Computed values

According to r2SCAN meta-GGA, V_O containing one H in amorphous In_4Sn_1Zn_1O_x (remark: a learned potential made the glass; not checked against measurements; the RPA puts such levels lower in energy; some of its traps are shallow in r2SCAN, and may ionise in a larger cell; leaves out sites that trap nothing; at some sites another trap is over 1 eV lower) has a spread (1σ) of the +1/-1 defect transition level over sites of 0.37 eV and a σ of ε(+1/-1) over sites, after any downhill hop at each charge of 0.37 eV.
At the HSE06 (relaxed in HSE06) level, V_O containing one H in amorphous In_3Si_1Zn_2O_x (remark: a learned potential made the glass; not checked against measurements; the RPA puts such levels lower in energy; some of its traps are shallow in r2SCAN, and may ionise in a larger cell; at some sites another trap is over 1 eV lower) shows a spread (1σ) of the +1/-1 defect transition level over sites of 0.22 eV and a σ of ε(+1/-1) over sites, after any downhill hop at each charge of 0.20 eV.